InRhRuTi (F-43m, No. 216) was studied in PET-MAD-S 1.6 (machine-learned potential), where its bulk modulus K equals 196 GPa. Within r²SCAN, Mo2C (P-3m1) is found to have a crystallographic density D$_{x}$ of 9.039 g cm⁻³, an average nearest-neighbor distance of 2.112 Å, an a-axis length of 3.053 Å, a c lattice constant of 4.641 Å and a mean Mo-site bond distance (CN = 3) of 2.112 Å. As measured, it has a density of 9.06 g/cm³ (Mo2C type, hexagonal, x-ray) and a = 3.002, c = 4.729 Å (Mo2C type, pseudohexagonal). Within r2SCAN+D3(BJ), Re2MoS4SeTe (Cm) is found to have a formation energy of -0.56 eV/atom. rock-salt PbSe (Fm-3m) (+6.75% shear strain between [110] and [001]) was studied in r2SCAN+rVV10 (remark: without LO-TO splitting), where its highest optical phonon frequency at Γ equals 57 cm-1. Measurements on unstrained PbSe (NaCl type, Fm-3m) find a zone-centre TO phonon of 44 cm⁻¹ (77 K). LiNaTeO$_{4}$ (I-4, No. 82) (+0.8% uniaxial strain parallel to [110]) was studied in HSE (remark: without LO-TO splitting), where its highest optical phonon frequency at Γ equals 817 cm-1. Within r2SCAN+SOC, Ag2CoAl3 (P4/mmm) is found to have a N(E) within ~0.2 eV of E$_{F}$ of 0.196 states/eV per atom, a maximum local spin moment of 0.922 μ_B and a max. abs. orbital moment on a single atom of 0.024 μ_B. Within HSE06+D3(BJ), Te$_{3}$SeO$_{8}$ (Pm, No. 6) is found to have a formation energy of -0.87 eV/atom. Within r²SCAN, BaPtZn3 (I4mm) is found to have a N(E) within ~0.2 eV of E$_{F}$ of 0.479 states/eV per atom, a direction-averaged Drude plasma frequency of 5.072 eV, a bare in-plane plasma frequency ω$_{p}$,ab of 5.499 eV, a Drude plasma frequency for light polarized along c of 4.086 eV, a ρ$_{0λ}$ averaged over transport directions of 13.05 10⁻¹⁶ Ω m² and a resistivity–mean free path product in the basal plane of 11.39 10⁻¹⁶ Ω m². AgCuBr$_{2}$ (P-4m2, No. 115) was studied in GGA-PBEsol, where its volume equals 25.1 Å³/atom. Zn$_{4}$AuPtLa$_{2}$ (Amm2, No. 38) was studied in HSE, where its volume equals 20.6 Å³/atom. Within r²SCAN, NbAg5 (P4/mmm) is found to have a crystallographic density D$_{x}$ of 10.13 g cm⁻³, an average nearest-neighbor distance of 2.825 Å, an a-axis length of 2.825 Å, a c lattice constant of 12.98 Å and a mean Nb-site bond distance (CN = 12) of 2.929 Å. AgCuAl2O4 (P-6m2) was studied in PET-OMAD-S (machine-learned potential), where its Voigt–Reuss–Hill shear modulus equals 70.12 GPa, its E$_{VRH}$ equals 185.2 GPa, its elastic stiffness c11 equals 294.9 GPa, its elastic stiffness c12 equals 81.68 GPa, its elastic stiffness c13 equals 79.77 GPa and its elastic stiffness c33 equals 521.4 GPa. spinel copper(II) gallate was studied in r2SCAN+D3(BJ), where its volume equals 10.2 Å³/atom. Within DFT-LDA, AlInTi$_{2}$C (P4/mmm, No. 123) (at the lattice parameters of Sc$_{2}$InAlC) is found to have a N(E) within ~0.2 eV of E$_{F}$ of 0.943 states/eV per atom. AlZrSe (P4/nmm, No. 129) (at the lattice parameters of ZrGaSe) was studied in WC, where its N(E) within ~0.2 eV of E$_{F}$ equals 0.495 states/eV per atom. Within mBEEF, AlInTi$_{2}$ (I-4m2, No. 119) is found to have a volume of 17.6 Å³/atom.